crystal & symmetry & theory & remark & formation energy per atom [eV/atom] & measured \\
\hline
CuZnV3 & I4mm & PET-OMat-S (machine-learned potential) & - & 0.01 & - \\
Sn2PbMgTe4 & P2/m & r²SCAN & - & -0.47 & - \\
rosiaite-type SrSb2O6 & - & PBEsol & - & -1.95 & - \\
CuNa5O2Te & P4/mmm & PBEsol & - & -1.08 & - \\
LaTiAu2Zn & I-4m2 & OFR2 & - & -0.52 & - \\
Cd3Hg2MgS3Te3 & P31m & HSE06 & - & -0.61 & - \\
ZnRh2Mo & I4/mmm & HSE06 & doubtful: it includes the strain energy of another functional's geometry & -0.31 & - \\
InAgAu2Cu & P3m1 & TM & doubtful: it includes the strain energy of another functional's geometry & 0.04 & - \\
InPdSb & Fmmm & r²SCAN & - & -0.29 & - \\
ZrAuGa2 & P4/mmm & OFR2 & - & -0.55 & - \\
Ga2Mg & P-62m & LDA & - & -0.06 & Ga2Mg (phase not stated): formation enthalpy -34.2 kJ/mol (referred to solid Mg and solid Ga) \\
MgInGa4Se8 & F-43m & MS-PBEl & - & -0.49 & - \\
CaYAu2Ga4 & Amm2 & PET-OMat-S (machine-learned potential) & - & -0.63 & - \\
Si3Ge & Fm-3m & vdW-DF-cx & - & 0.44 & - \\
half-Heusler NbCoSb & F-43m & PBEsol & - & -0.26 & - \\
Zn2Cd3PbSe6 & Cm & PET-OMat-S (machine-learned potential) & - & -0.58 & - \\
SnSr6SiNF & F-43m & MS2 & doubtful: it includes the strain energy of another functional's geometry & -1.08 & - \\
Al2Se5 & C2/m & SevenNet-0+D3(BJ) (machine-learned potential) & - & -0.57 & - \\
ZnMgGe2O6 & R3 & LDA & - & -2.21 & - \\
GaAl7N4As4 & R3m & r2SCAN+D3(BJ)-ATM & doubtful: it includes the strain energy of another functional's geometry & -0.60 & - \\
AuCs2F & R-3m & r2SCAN-L & - & -1.53 & - \\
CuAgYMg & F-43m & r²SCAN & - & -0.22 & - \\
SnPt5Si & P4/mmm & SevenNet-0 (machine-learned potential) & - & -0.52 & - \\
GaPt2Ag4Ge & P-6m2 & SevenNet-l3i5 (machine-learned potential) & - & -0.21 & - \\
MgCaBa & I4mm & rMS-RPBEl & - & -0.02 & - \\
GeBi2Se4 & R3m & PET-OMAD-S (machine-learned potential) & doubtful: it includes the strain energy of another functional's geometry & -0.31 & - \\
SnPt2AgSr & I-4m2 & PET-MAD-S 1.6 (machine-learned potential) & - & -0.62 & - \\
In2Ga3N4Sb & R3m & HSE06 & - & 0.00 & - \\
RhAsTe & Pca2_1 & PET-MAD-S 1.6 (machine-learned potential) & - & -0.55 & - \\
TiGeN2O & Cc & r2SCAN+D3(BJ) & doubtful: it includes the strain energy of another functional's geometry & -1.32 & - \\
RhPSe & P2_13 & LAK & doubtful: it includes the strain energy of another functional's geometry & -0.62 & - \\
Zr3MoPt2Si3 & Amm2 & PET-OMat-S (machine-learned potential) & - & -0.99 & - \\